Simulation summary

When Sr on Hf's site next to Ti on Hf's site in HfO2 (space group Pca21) (in its lowest form at each charge) is calculated with r2SCAN (remark: the pair may not be bound; the supercell may bias an open shell's anisotropy; not checked against measurements), the lowest principal value of the elastic dipole (positive if it expands the crystal) (charge -3, Fermi level at the valence band top) is 14.7 eV, the middle principal value of the elastic dipole (positive if it expands the crystal) (charge -3, Fermi level at the valence band top) is 20.6 eV and the highest principal value of the elastic dipole (positive if it expands the crystal) (charge -3, Fermi level at the valence band top) is 29.5 eV.